Formula; Symmetry; System; Method; Remark; Result
monoclinic hafnium oxide; -; oxygen interstitial neighboring a substitutional zirconium impurity at the hafnium site, charge +1, spin 1/2, about C1 symmetry, nucleus: Hf with 8 O at 2.06 to 2.58 Å, 2.58 Å from the atom with the most spin; DD-PBE0 on HSE06 geometries; this charge is never the stable one; net spin on the atom (in its Voronoi cell) -0.004 electrons
ordered Hf0.5Zr0.5O2; Pc; substitutional silicon impurity at the hafnium site neighboring a substitutional fluorine impurity at the oxygen site, polar orthorhombic phase, Hf and Zr in alternate (001) planes, charge 0, spin 1/2, on the O site with 2 Hf and 1 Zr at a mean 2.11 Å, about C1 symmetry, nucleus: Hf with 7 O at 2.03 to 2.26 Å, 3.39 Å from the atom with the most spin; HSE06; this charge is never the stable one; "net spin on the atom (in its Voronoi cell) 0.009 electrons; net p spin on the atom (in its PAW sphere) 0.001 electrons; net d spin on the atom (in its PAW sphere) 0.008 electrons"
zincblende Si0.5Ge0.5; -; substitutional gold impurity at the silicon site, an ordered alloy, charge 0, spin 1/2, about Cs symmetry, nucleus: Au with 4 Ge at 2.43 to 2.51 Å, part of the defect, 2.5 Å from the atom with the most spin; r2SCAN on HSE06 geometries; "not the lowest state that a search found; the ground state is unsure; sensitive to the k-mesh"; net spin on the atom (in its Voronoi cell) 0.157 electrons
4H-silicon carbide; P63mc; substitutional scandium impurity at the silicon site neighboring a substitutional beryllium impurity at the silicon site, 4H polytype, charge 0, spin 1/2, on the quasi-cubic site of Si and the quasi-cubic site of Si, about C1 symmetry, nucleus: Si with 3 C at 1.81 to 1.83 Å, 2.93 Å from the atom with the most spin; DD-PBE0 on HSE06 geometries; -; net spin on the atom (in its Voronoi cell) 0.050 electrons
diamond cubic silicon; -; interstitial cobalt, charge 0, spin 1/2, about D3d symmetry, nucleus: Si with 4 Si at 2.35 to 2.36 Å, 3.55 Å from the atom with the most spin, mean of 6 alike; r2SCAN on HSE06 geometries; not HSE06's ground state; net spin on the atom (in its Voronoi cell) 0.001 electrons